Computed values

Formula	Symmetry	Method	Density of states N(E) averaged over approximately EF ± 0.4 eV [states/eV per atom]
cubic perovskite BaMoO3	Pm-3m	DFT (PBEsol)	0.388
HfZrN	Pmn21	r2SCAN+SOC	0.415